{"compound": "Al₅PAsSb₃", "space_group": "R3m", "method": "BLYP", "computed largest spacing between adjacent energy levels near the Fermi level [eV]": 0.402, "computed energy separation between the highest filled and lowest empty states [eV]": 0.402}
{"compound": "NbWMo2Se8", "space_group": "Imm2", "system": "neutral Mo-on-Se antisite (site 4 of 4), 24-atom cell, from the pure elements", "method": "PET-MAD-S 1.6 (machine-learned potential)", "remark": "doubtful: it includes the strain energy of another functional's geometry", "formation energy [eV]": 4.07}
{"compound": "Ti₃Mo₂Zn intermetallic", "space_group": "P4/mmm", "system": "(101)-oriented surface, 12.0-Å-thick slab", "method": "r2SCAN", "electron work function [eV]": 3.41}
{"compound": "Nb2Mo2AlC3", "space_group": "P63/mmc", "system": "P substituting for C (next to 3 Mo and 3 Nb), 16.7% P", "method": "WC", "DOS near EF (about ±0.4 eV) [states/eV per atom]": 0.545}